## C_Hf near the a-HfO$_{2}$/a-SiO$_{2}$ interface, within a-SiO$_{2}$, 0.1 Å beyond interface 2, first shell of 7 O
hybrid DFT (HSE06) results
remark: one site in one model; includes a wider rearrangement of the stack; involves a charge at which the stack's own anions bond to each other; not converged with the cell's size; its depth differs with its charge; this method missed its lab check
defect effective U parameter centered on charge state +1: -0.87 eV

## near-interfacial H_i defect in an a-La$_{2}$O$_{3}$/a-SiO$_{2}$ stack, 2.4 Å from interface 1 in a-SiO$_{2}$, bonded to 1 O for q = +1 and to 1 Si for q = -1
hybrid DFT (HSE06) results
remark: one site in one model; includes a wider rearrangement of the stack; not converged with the cell's size; this method missed its lab check
defect effective U parameter centered on charge state 0: -2.12 eV

## In_As near the HfO$_{2}$/InAs(001) interface with In termination of the InAs, 8.2 Å from interface 1 toward the InAs bulk, top cation-terminated (001) InAs/HfO$_{2}$ boundary, bonds to 4 In
hybrid DFT (HSE06) results
remark: one site in one model; not converged with the cell's size; this method missed its lab check
defect effective U parameter centered on charge state +1: 0.23 eV

## In vacancy close to the interface between Al$_{2}$O$_{3}$ and the cation-terminated (001) surface of In$_{0.5}$Ga$_{0.5}$As, 9.3 Å into the In0.5Ga0.5As from interface 2, the lower cation-terminated (001) face of In0.5Ga0.5As against Al2O3, at a site bonded to 4 As
hybrid DFT (HSE06) results
remark: one site in one model; the defect moves or rebonds away from this site; this method missed its lab check
defect effective U parameter centered on charge state +2: -0.60 eV

## interstitial O in the Si$_{2}$N$_{2}$O/Si(001) interface region, depth 0.3 Å in Si (interface 2), bonded to 2 Si in charge state 0 and to 2 Si in charge state -2
HISS results
remark: one site in one model; its rebonding leaves an atom further out short of a bond; the defect moves or rebonds away from this site; the same calculation in HSE06 missed its lab check
defect effective U parameter centered on charge state -1: -2.16 eV

## O vacancy near the interface of SiO2 on Si3N4 (model 2), within a-SiO$_{2}$, 1.3 Å beyond interface 1, first shell of 2 Si
DFT (r2SCAN) results
remark: one site in one model; includes a wider rearrangement of the stack; the same calculation in HSE06 missed its lab check
defect effective U parameter centered on charge state -1: 0.66 eV

## Zn on Si's site near the interface of pseudomorphic Si0.75Ge0.25 on Si(001), 2.0 Å into the Si from interface 1, at a site bonded to 4 Si
hybrid DFT (HSE06) results
remark: one site in one model; this method missed its lab check
defect effective U parameter centered on charge state -1: 0.37 eV

## O_i near the SiO$_{2}$/GaN(1$\bar{1}$00) interface, 5.4 Å into the GaN from interface 1, bonded to 4 Ga at charge +2, bonded to 1 Ga + 1 N at charge 0
TASK results
remark: one site in one model; includes a wider rearrangement of the stack; the defect moves or rebonds away from this site; the same calculation in HSE06 missed its lab check
defect effective U parameter centered on charge state +1: 0.07 eV

## interstitial H near the interface of SiO2 on Si0.75Ge0.25(001) strained to Si, 0.6 Å into the amorphous SiO2 from interface 1, bonded to 1 Si at charge +1, bonded to 1 Si at charge -1
TASK results
remark: one site in one model; includes a wider rearrangement of the stack; its rebonding leaves an atom further out short of a bond; the same calculation in HSE06 missed its lab check
defect effective U parameter centered on charge state 0: 0.61 eV

## N vacancy near the interface of Si$_{3}$N$_{4}$ on the polar faces of Al$_{0.25}$Ga$_{0.75}$N, 5.0 Å deep in a-Si$_{3}$N$_{4}$ beyond interface no. 1 (metal-polar Al$_{0.25}$Ga$_{0.75}$N(0001)), site bound to 3 Si
hybrid DFT (HSE06) results
remark: one site in one model; includes a wider rearrangement of the stack; the carrier is trapped on other atoms nearby; its rebonding leaves an atom further out short of a bond; this method missed its lab check
defect effective U parameter centered on charge state +2: -0.60 eV

## interstitial O$_{2}$ molecule in a-GaZnO with Ga:Zn = 1:2, averaged over void-adjacent sites
hybrid DFT (HSE06) results
remark: a learned potential made the glass; not checked against measurements, and a related check on crystals missed
effective U of the defect: 0.06 eV

## Al$_{2}$O$_{3}$/Si(001) interface with a nearby oxygen vacancy, 6.7 Å inside the a-Al$_{2}$O$_{3}$ layer, measured from interface 2 at the lower Si (001) face, site with 3 Al neighbours
hybrid DFT (HSE06) results
remark: one site in one model; a lower structure may be missing; this method missed its lab check
defect effective U parameter centered on charge state +1: 0.11 eV

## near-interfacial O_i defect in an a-HfO$_{2}$/a-InGa$_{3}$Zn$_{2}$O$_{8}$ stack, in amorphous HfO$_{2}$, 3.1 Å away from interface 1, relaxed coordination 1 × Hf + 2 × O in charge state +2 and 4 × Hf in charge state -2
HISS results
remark: one site in one model; includes a wider rearrangement of the stack; the defect moves or rebonds away from this site; not converged with the cell's size; its depth differs with its charge; the same calculation in HSE06 missed its lab check
defect effective U parameter centered on charge state 0: 0.49 eV
defect effective U parameter centered on charge state -1: -0.30 eV

## interstitial O in amorphous In-Ga-Zn-O with an In:Ga:Zn atomic ratio of 1:3:6, where at net charge 0 the defect is a peroxide dumbbell, its two O ends bound to Zn at 1.96/1.98 Å and 2.01/2.07 Å respectively
HISS results
remark: a learned potential made the glass; not checked against measurements, and a related check on crystals missed; a single hole may be bound too weakly; one site in one model; includes a lasting rearrangement of the glass
effective U of the defect: -0.99 eV

## nitrogen substituting for oxygen in amorphous indium gallium zinc oxide (In:Ga:Zn = 1:2:1), O site originally coordinated by two Ga at 1.82 and 1.87 Å and one In at 2.08 Å
DD-PBE0 results
remark: a learned potential made the glass; not checked against measurements, and a related check on crystals missed; a single hole may be bound too weakly; one site in one model; includes a lasting rearrangement of the glass
effective U of the defect: 0.74 eV

## O-vacancy defect near the Hf$_{0.5}$Zr$_{0.5}$O$_{2}$(100) (orthorhombic)/Al$_{2}$O$_{3}$ (amorphous) interface, 0.1 Å from interface 2 in a-Al$_{2}$O$_{3}$, coordinated by 2 Al, 1 Hf and 1 Zr
hybrid DFT (HSE06) results
remark: one site in one model; a lower structure may be missing; this method missed its lab check
defect effective U parameter centered on charge state +1: -0.35 eV